{"formula": "hafnium oxide (HfO2)", "sg": "No. 29", "case": "titanium dopant on a hafnium site neighboring hydrogen in an interstitial position, charge +2, spin 1/2, about C1 symmetry, nucleus: Hf with 7 O at 2.03 to 2.23 Å, 3.17 Å from the atom with the most spin", "xc": "DD-PBE0 on HSE06 geometries", "remark": "the electron may be partly the host's own", "net unpaired spin inside the atomic Voronoi polyhedron [electrons]": -0.005}
{"formula": "4H-SiC", "sg": "No. 186", "case": "scandium dopant on a silicon site neighboring a vanadium dopant on a silicon site, 4H polytype, charge +1, spin 1/2, on the quasi-cubic site of Si and the quasi-cubic site of Si, about C1 symmetry, nucleus: C with 4 Si at 1.88 to 1.90 Å, 2.81 Å from the atom with the most spin, the lower in isotropic coupling's size of 2 such", "xc": "r2SCAN on HSE06 geometries", "net unpaired spin inside the atomic Voronoi polyhedron [electrons]": 0.067}
{"formula": "Si-I", "case": "substitutional bismuth impurity neighboring a substitutional sulfur impurity, charge 0, spin 1/2, about Cs symmetry, nucleus: Si with 1 S at 2.33 Å and 3 Si at 2.33 to 2.35 Å, with the most spin, mean of 2 alike", "xc": "HSE06 hybrid DFT", "remark": "probably depends on the cell's size", "net unpaired spin inside the atomic Voronoi polyhedron [electrons]": 0.104, "site-projected net spin of s character (PAW sphere) [electrons]": 0.004, "net p-electron spin within the atom's projector augmented-wave sphere [electrons]": 0.034, "d-orbital spin population in the atom's PAW sphere [electrons]": 0.001}
{"formula": "ordered Hf0.5Zr0.5O2", "sg": "No. 7", "case": "silicon dopant on a hafnium site neighboring a tungsten dopant on a hafnium site, polar orthorhombic phase, Hf and Zr in alternate (001) planes, charge +1, spin 1/2, about C1 symmetry, nucleus: W with 7 O at 1.87 to 2.36 Å, part of the defect and with the most spin", "xc": "PBEsol on HSE06 geometries", "net unpaired spin inside the atomic Voronoi polyhedron [electrons]": 0.673}